Computed values

Crystal	Space group	Theory	Calculated band gap [eV]
NaAlSiS4	I-4	GGA-PBE	3.7